First-principles data

Au3AlGa2O6 [C2/m] was studied in LDA (remark: doubtful: the gap is so narrow that the bands may be inverted), where its effective mass of electrons equals 0.45 m₀.

CdHg<sub>2</sub>Zn<sub>2</sub>Se<sub>5</sub> [R3m, No. 160] was studied in r2SCAN (remark: doubtful: the gap is so narrow that the bands may be inverted), where its effective mass of electrons equals 0.04 m₀.

ZnInAlO4 [Imma] was studied in r2SCAN, where its effective mass of electrons equals 0.28 m₀.

Within PBEsol, K2AgI2Br [Immm] is found to have an effective mass of electrons of 0.30 m₀.

BaSrAl<sub>3</sub>GaO<sub>8</sub> [P3, No. 143] was studied in PBEsol, where its effective mass of electrons equals 0.39 m₀.

Within PBEsol, CaCdO2 [R-3m] is found to have an effective mass of electrons of 0.28 m₀.

Ca4PI5 [C2/m] was studied in r2SCAN (remark: doubtful), where its effective mass of electrons equals 0.65 m₀.

Within mTASK, SrIn<sub>2</sub>I<sub>4</sub> [C2/m, No. 12] (remark: doubtful) is found to have an effective mass of electrons of 2.04 m₀.

Within WC, elpasolite Cs2NaLuBr6 [Fm-3m] is found to have an effective mass of electrons of 0.30 m₀.

NaLaTe<sub>2</sub> [P-3m1, No. 164] was studied in r2SCAN, where its effective mass of electrons equals 0.82 m₀.

PbCd<sub>4</sub>SeTe<sub>4</sub> [R3m, No. 160] was studied in rev-vdW-DF2, where its effective mass of electrons equals 0.20 m₀.

Within HSE06, In<sub>3</sub>AlAsSb<sub>3</sub> [Amm2, No. 38] is found to have an effective mass of electrons of 0.03 m₀.

Within HSE06, Sr<sub>2</sub>ScNbO<sub>6</sub> [Fm-3m, No. 225] is found to have an effective mass of electrons of 0.59 m₀.

NaCdP [P6<sub>3</sub>/mmc, No. 194] was studied in PBEsol (remark: doubtful: the gap is so narrow that the bands may be inverted), where its effective mass of electrons equals 0.03 m₀.

Within r2SCAN, NaAsS<sub>2</sub> [R-3m, No. 166] is found to have an effective mass of electrons of 0.24 m₀.

Ag2ZnSiSe4 [I-4] was studied in HSE06, where its effective mass of electrons equals 0.15 m₀.

Within LAK, CaBeSbH [P3m1] is found to have an effective mass of electrons of 0.50 m₀.

MgY<sub>2</sub>SiO<sub>6</sub> [R-3, No. 148] was studied in PBEsol, where its effective mass of electrons equals 1.40 m₀.

In<sub>2</sub>Ga<sub>3</sub>As<sub>4</sub>Sb [Cm, No. 8] was studied in r2SCAN, where its effective mass of electrons equals 0.02 m₀.

Mg2TeSe [P4/nmm] (2 + 2 superlattice) was studied in WC, where its effective mass of electrons equals 0.25 m₀.

RbPS<sub>2</sub> [Cc, No. 9] was studied in PBEsol (remark: doubtful), where its effective mass of electrons equals 1.68 m₀.

Within N12, Ga<sub>2</sub>AlNP<sub>2</sub> [Imm2, No. 44] is found to have an effective mass of electrons of 0.15 m₀.

Within r2SCAN, Ac4N2O2BrCl [Cm] is found to have an effective mass of electrons of 0.34 m₀.

Ga2AlPSb2 [I-4m2] was studied in r2SCAN, where its effective mass of electrons equals 0.20 m₀.

Within r2SCAN+rVV10, LiGeP [R3m, No. 160] is found to have an effective mass of electrons of 0.31 m₀.

Within SCAN, CsRb<sub>2</sub>Au<sub>3</sub>P<sub>2</sub> [R-3m, No. 166] is found to have an effective mass of electrons of 0.37 m₀.

KNaTeBr6 [P312] was studied in r2SCAN (remark: doubtful), where its effective mass of electrons equals 1.52 m₀.

Cd<sub>6</sub>ZnSe<sub>7</sub> [R3m, No. 160] was studied in PBEsol, where its effective mass of electrons equals 0.05 m₀.

Ga<sub>2</sub>AlSbAs<sub>2</sub> [Cm, No. 8] was studied in PBEsol, where its effective mass of electrons equals 0.04 m₀.

Within r2SCAN, SrPb<sub>2</sub>F<sub>6</sub> [Immm, No. 71] is found to have an effective mass of electrons of 0.76 m₀.

AgHg2InSe4 [I-42m] was studied in HSE06, where its effective mass of electrons equals 0.04 m₀.

Sn2Pb3GeTe6 [P1] was studied in WC (remark: doubtful), where its effective mass of electrons equals 0.16 m₀.